Formula	Functional	Remark	Result
cubic LaAlO3(110)/rhombohedral TiNb3O6(10-11) heterojunction	r2SCAN+rVV10 with HSE06 band edges	-	barrier height for holes going from LaAlO3 to TiNb3O6 -2.98 eV; barrier height for electrons going from TiNb3O6 to LaAlO3 0.539 eV
orthorhombic SrV2O6(100)/rhombohedral Ca2AsI(0001) heterojunction	r2SCAN+rVV10 with HSE06 band edges	-	barrier height for holes going from SrV2O6 to Ca2AsI -3.52 eV; barrier height for electrons going from Ca2AsI to SrV2O6 -1.42 eV
rhombohedral Sb2Te3(0001)/cubic Cs2PbCl6(111) heterojunction	r2SCAN+rVV10 with HSE06 band edges	-	barrier height for holes going from Sb2Te3 to Cs2PbCl6 2.27 eV; barrier height for electrons going from Cs2PbCl6 to Sb2Te3 0.0588 eV
cubic SiC2N4(110)/tetragonal AlGaAs2(100) [zincblende (110)] heterojunction	r2SCAN+rVV10 with HSE06 band edges	-	barrier height for holes going from SiC2N4 to AlGaAs2 -1.78 eV; barrier height for electrons going from AlGaAs2 to SiC2N4 2.03 eV
orthorhombic FeP2(010)/tetragonal Ca4Sb2O(001) heterojunction	r2SCAN+rVV10 with HSE06 band edges	-	barrier height for holes going from FeP2 to Ca4Sb2O -1.05 eV; barrier height for electrons going from Ca4Sb2O to FeP2 -0.803 eV
rhombohedral TlBiS2(01-12)/rhombohedral NaInSe2(10-14) heterojunction, fit 2	r2SCAN+rVV10 with HSE06 band edges	-	barrier height for holes going from TlBiS2 to NaInSe2 0.721 eV; barrier height for electrons going from NaInSe2 to TlBiS2 -0.663 eV
I4mm Pb2ZrTiO6(110) [perovskite (100)] on F-43m InP(100)	r2SCAN+rVV10 with HSE06 band edges	-	barrier height for holes going from Pb2ZrTiO6 to InP -1.04 eV
R-3m AgScO2(0001) on I-42d CuInSe2(101)	r2SCAN+rVV10 with HSE06 band edges	-	barrier height for holes going from AgScO2 to CuInSe2 -0.985 eV; barrier height for electrons going from CuInSe2 to AgScO2 1.80 eV
cubic Mg3P2(110)/cubic ZnTe(110) heterojunction	r2SCAN+rVV10 with HSE06 band edges	-	barrier height for holes going from Mg3P2 to ZnTe -0.849 eV; barrier height for electrons going from ZnTe to Mg3P2 -0.652 eV
rhombohedral NaScO2(10-14)/rhombohedral InGaZnO4(11-20) heterojunction	r2SCAN+rVV10 with HSE06 band edges	-	barrier height for holes going from NaScO2 to InGaZnO4 -0.290 eV; barrier height for electrons going from InGaZnO4 to NaScO2 2.51 eV
orthorhombic PbZrO3(001)/cubic MgSe(100) heterojunction	r2SCAN+rVV10 with HSE06 band edges	-	barrier height for holes going from PbZrO3 to MgSe -1.54 eV; barrier height for electrons going from MgSe to PbZrO3 -0.543 eV
P4/nmm SrHCl(001) on R-3m Sr3V2O8(0001)	r2SCAN+rVV10 with HSE06 band edges	-	barrier height for holes going from SrHCl to Sr3V2O8 -1.12 eV; barrier height for electrons going from Sr3V2O8 to SrHCl -1.31 eV
cubic Cs2PbCl6(110)/tetragonal CuGaS2(110) heterojunction	r2SCAN+rVV10 with HSE06 band edges	-	barrier height for holes going from Cs2PbCl6 to CuGaS2 -1.15 eV; barrier height for electrons going from CuGaS2 to Cs2PbCl6 -0.914 eV
cubic In2O3(100)/orthorhombic LaBO3(101) heterojunction	r2SCAN+rVV10 with HSE06 band edges	-	barrier height for holes going from In2O3 to LaBO3 0.725 eV; barrier height for electrons going from LaBO3 to In2O3 -3.41 eV
hexagonal ZnO(10-10)/tetragonal RbAlF4(100) heterojunction	r2SCAN+rVV10 with HSE06 band edges	-	barrier height for holes going from ZnO to RbAlF4 2.41 eV; barrier height for electrons going from RbAlF4 to ZnO -4.73 eV
rhombohedral LaAlO3(10-14)/rhombohedral BiFeO3(11-20) heterojunction	r2SCAN+rVV10 with HSE06 band edges	-	barrier height for holes going from LaAlO3 to BiFeO3 -0.799 eV; barrier height for electrons going from BiFeO3 to LaAlO3 1.06 eV
orthorhombic KAs(001)/tetragonal FeF2(110) heterojunction, fit 3	r2SCAN+rVV10 with HSE06 band edges	-	barrier height for holes going from KAs to FeF2 1.45 eV; barrier height for electrons going from FeF2 to KAs -0.917 eV
tetragonal ZnGa2Se4(100)/tetragonal CuInSe2(103) heterojunction	r2SCAN+rVV10 with HSE06 band edges	-	barrier height for holes going from ZnGa2Se4 to CuInSe2 -0.916 eV; barrier height for electrons going from CuInSe2 to ZnGa2Se4 0.771 eV
monoclinic AlGa3N4(010) [wurtzite (11-20)]/rhombohedral YOF(0001) heterojunction	r2SCAN+rVV10 with HSE06 band edges	-	barrier height for holes going from AlGa3N4 to YOF 2.01 eV; barrier height for electrons going from YOF to AlGa3N4 -0.914 eV
rhombohedral CdCN2(01-12)/hexagonal GaN(11-20) heterojunction	r2SCAN+rVV10 with HSE06 band edges	-	barrier height for holes going from CdCN2 to GaN 0.378 eV; barrier height for electrons going from GaN to CdCN2 0.776 eV
cubic CaS(100)/trigonal Pr2O2S(01-11) heterojunction	r2SCAN+rVV10 with HSE06 band edges	4f levels left out	barrier height for holes going from CaS to Pr2O2S 0.477 eV; barrier height for electrons going from Pr2O2S to CaS -0.00311 eV
hexagonal MoS2(0001)/tetragonal CuInS2(101) heterojunction	r2SCAN+rVV10 with HSE06 band edges	-	barrier height for holes going from MoS2 to CuInS2 -0.00112 eV; barrier height for electrons going from CuInS2 to MoS2 0.257 eV
R-3m NaRhO2(0001) on I-42d CuGaSe2(101)	r2SCAN+rVV10 with HSE06 band edges	-	barrier height for holes going from NaRhO2 to CuGaSe2 0.214 eV; barrier height for electrons going from CuGaSe2 to NaRhO2 2.10 eV
cubic CdTe(100)/cubic NaF(100) heterojunction	r2SCAN+rVV10 with HSE06 band edges	-	barrier height for holes going from CdTe to NaF 4.60 eV; barrier height for electrons going from NaF to CdTe -2.95 eV